Computed values

Task: estimate the r2SCAN+rVV10 result for a surface Ru atom (bonded to 9 Ru, and to Cl of the adsorbate; 1.2 Å below the adsorbate-free surface's top heavy atom; one of 4 alike) beside reacted WCl6 (split into Cl4W (on O and Ru) and 2 × Cl (on Ru)) on Ru(0001)-(2×2) with 0.25 ML of O in hcp sites (surface coverage 0.99 nm⁻²) (remark: other products may be lower).
Answer: min. Ru-Ru bond distance 2.55 Å, maximum Ru–Ru bond length 2.76 Å and interatomic distance of the Ru-Cl bond (substrate to adsorbate) 2.62 Å